compound	space group	system	theory	remark	result
CsGaTeS	C2/m, No. 12	-	HSE	-	calculated minimum direct band gap 2.98 eV; calculated band gap in the presence of spin-orbit coupling 2.58 eV
YAg4SnSb2Te8(001) slab	C2/m, No. 12	slab: large	BEEF-vdW, on RPBE's structures	-	BEEF-vdW hydrogen adsorption energy E_ads 0.22 eV; E_ads of CO (BEEF-vdW) -0.55 eV; hydrogen adsorption energy minus CO adsorption energy calculated with the BEEF-vdW functional 0.77 eV
NiWN2	P6_3/mmc, No. 194	-	r²SCAN	-	D_calc 11.81 g/cm^3; E_hull (compound itself excluded from the hull) 94 meV/atom; atomization energy per atom 5.81 eV atom⁻¹; DOS at the Fermi level 0.02 per eV per atom
Mg4Zn2As3N9	Cmc21	-	HSEsol	-	formation energy -0.47 eV atom⁻¹
BaCa7Mn15BeP16	Cm	(001) surface	r²SCAN	may be polar	surface energy γ 1.50 J m⁻²
CuMgF6	P-1, No. 2	-	r2SCAN+rVV10	-	formation energy -2.23 eV atom⁻¹
Er6Ni5Si5I	P-6m2, No. 187	-	r²SCAN	-	atomic volume 18.8 Å3/atom
IrSiP	Pmn2_1, No. 31	-	r²SCAN	-	compression modulus 202 GPa
IrPt6CuSi4	P-43m, No. 215	-	OFR2	-	formation energy -0.62 eV atom⁻¹
Pb3InTe4	Pm-3m, No. 221	-	r²SCAN	-	net magnetic moment μ 0.00 Bohr magnetons per atom
RbHf5N6	P-6m2	-	r²SCAN	-	proportion of the equilibrium particle surface occupied by the dominant facet type 78 %; equilibrium crystal shape (ECS) elongation 1
LaCuAsO	P4/nmm	-	r²SCAN	-	net magnetic moment μ 0.00 Bohr magnetons per atom
Hf(BH4)2F2	I-4, No. 82	-	r2SCAN+rVV10	-	atomic volume 10.6 Å3/atom
Nb9C3P5SBr	P3m1, No. 156	-	r2SCAN+D4	-	energy cost of exfoliation per unit area (ΔE_exf) 28.6 meV/Å^2; exfoliation energy excluding the vdW contribution 13.7 meV/Å^2
ZnGa6Ge2S14	C2, No. 5	-	r²SCAN	-	net magnetic moment μ 0.00 Bohr magnetons per atom
W7TcSi2	P4/mmm, No. 123	element: Si	r²SCAN	-	γ (most stable face and termination) 2.30 J m⁻²; work function of the most stable termination of the lowest-energy surface 4.45 eV; Si fraction of the lowest-energy surface in top view 80 %